Computed values

Within TM, cubic Laves phase UAl2 is found to have an atomic volume of 18.4 A^3/atom.